Compound; Symmetry; System; Functional; Remark; Result
CoSi2; Fm-3m; decohesion at a (111) layer of manganese atoms substituting for cobalt, fluorite structure, Mn sheet at 2.05 nm⁻², i.e. 1/4 per planar primitive cell, no net charge, cut through the 1.53 Å interlayer gap, Si outermost on both fracture faces, Mn present before cleaving; r²SCAN; -; "QTAIM atomic charge q(Mn) -0.32 e; minimum Mn-Si distance 2.358 Å; μ(Mn) 1.91 μB; elongation along the sheet normal 0.03 Å"
RuSi; Pm-3m; interstitial Cr; PBEsol on r2SCAN geometries; "not checked against measurements; it pushes an atom of Si off its site"; heat of solution of Cr from bulk chromium 6.80 eV